The reaction O-Zr(NMe2)3* + O3 → O-Zr(NMe2)2(NMeCH2-OOOH)* (oxidant's insertion; following O-H* + Zr(NMe2)4 → O-Zr(NMe2)3* + HNMe2; the grafted Zr is bonded to two O of the surface) on monoclinic ZrO2(-111) ALD starting surface with 4.5 bridging hydroxyls (OH) per nm² (1.33 nm² supercell) was studied in transition-state theory on RPBE//r²SCAN+rVV10 (remark: not checked against measurements; a higher saddle may lie on the way; a lower path may exist; an electron probably moves on adsorption; one determinant describes ozone poorly; the surface has already gained unpaired spins), where its log10[k(100 °C)/s⁻¹], starting from the adsorbed state equals 8.5, its log10[k(200 °C)/s⁻¹], starting from the adsorbed state equals 9.6, its log10[k(300 °C)/s⁻¹], starting from the adsorbed state equals 10.4 and its log10[k(400 °C)/s⁻¹], starting from the adsorbed state equals 10.9. Within transition-state theory on HSE06-D3(BJ)//r²SCAN+rVV10, the reaction O-H* + SiHCl3 → O-SiHCl2* + HCl (first ligand exchange) on a-InGaZnO4 surface with an areal OH density of 6.9 × 10¹⁴ cm⁻² (cell area 1.16 nm²) (remark: r2SCAN+rVV10 missed its lab check on barriers; a higher saddle may lie on the way; one patch of a glass that a learned potential made; other bonds change too) is found to have a base-10 log of the elementary-step rate constant, in s⁻¹, from the adsorbed initial state at 100 °C of 7.2, a base-10 log of the elementary-step rate constant, in s⁻¹, from the adsorbed initial state at 200 °C of 8.4, a base-10 log of the elementary-step rate constant, in s⁻¹, from the adsorbed initial state at 300 °C of 9.2 and a base-10 log of the elementary-step rate constant, in s⁻¹, from the adsorbed initial state at 400 °C of 9.8. Within transition-state theory on r²SCAN+rVV10, the reaction H* + H* → H2(g) (recombinative desorption) at the two atoms of one dimer (Ge-H and Ge-H) on otherwise bare Ge0.875Sn0.125(001)-2×1 surface, biaxially strained by −1.9% to match the in-plane lattice of Ge (2.56 nm² supercell) (remark: this method missed its lab check on barriers; a higher saddle may lie on the way; one random arrangement of the alloy; other bonds change too; the surface rearranged as it relaxed) is found to have a log10(k/s⁻¹) at 300 °C of -2.8, a log10(k/s⁻¹) at 400 °C of -0.3 and a log10(k/s⁻¹) at 500 °C of 1.5. The reaction NH3(g) → NH2* + H* (dissociative adsorption) at the two atoms of one dimer (bare Si and bare Si) on (2×1)-reconstructed Si(001) slab with the remaining surface sites capped by Cl atoms (cell area 2.36 nm²) was studied in transition-state theory on HSE06-D3(BJ)//r²SCAN+rVV10 with a CCSD(T) cluster correction (remark: r2SCAN+rVV10 missed its lab check on barriers), where its base-10 log of the elementary-step rate constant, in s⁻¹, from the adsorbed initial state at 400 °C equals 4.8, its base-10 log of the elementary-step rate constant, in s⁻¹, from the adsorbed initial state at 600 °C equals 6.7, its base-10 log of the elementary-step rate constant, in s⁻¹, from the adsorbed initial state at 800 °C equals 7.9 and its base-10 log of the elementary-step rate constant, in s⁻¹, from the adsorbed initial state at 1000 °C equals 8.7.